HSE06+SOC gives the interface of SiGe (Ge content 9.375%) with SiGe (Ge content 46.875%), coherently strained to (110)-oriented Si0.5Ge0.5 a conduction-band edge of Si0.53125Ge0.46875 above that of Si0.90625Ge0.09375 of 0.236 eV, a valence-band edge of Si0.90625Ge0.09375 above that of Si0.53125Ge0.46875 of -0.215 eV, a calculated band gap of Si0.90625Ge0.09375 of 0.977 eV and a calculated band gap of Si0.53125Ge0.46875 of 0.998 eV.
HSE06+SOC gives the interface of SiGe (Ge content 15.625%) with SiGe (Ge content 31.25%), coherently strained to (001)-oriented Si a conduction-band edge of Si0.6875Ge0.3125 above that of Si0.84375Ge0.15625 of 0.0577 eV, a valence-band edge of Si0.84375Ge0.15625 above that of Si0.6875Ge0.3125 of -0.163 eV, a calculated band gap of Si0.84375Ge0.15625 of 1.00 eV and a calculated band gap of Si0.6875Ge0.3125 of 0.896 eV.
HSE06+SOC predicts that the interface of InGaAs (In content 25%) with In0.1875Al0.3125Ga0.5As, coherently strained to (001)-oriented GaAs has a conduction-band edge of In0.1875Al0.3125Ga0.5As above that of In0.25Ga0.75As of 0.396 eV, a valence-band edge of In0.25Ga0.75As above that of In0.1875Al0.3125Ga0.5As of 0.204 eV, a calculated band gap of In0.25Ga0.75As of 0.950 eV and a calculated band gap of In0.1875Al0.3125Ga0.5As of 1.55 eV.
When the interface of AlAs with GaAs is measured, the valence band offset is 0.4 eV (in size, (110) face, GaAs grown on AlAs at 580 C, XPS). When the interface of GaAs with AlAs is measured, the conduction band offset is 0.29 eV (AlAs's edge is the higher, 300 K). HSE06+SOC predicts that GaAs/AlAs on AlP(110) has a conduction-band edge of AlAs above that of GaAs of -0.411 eV, a valence-band edge of GaAs above that of AlAs of 0.569 eV, a calculated band gap of GaAs of 1.24 eV and a calculated band gap of AlAs of 1.39 eV.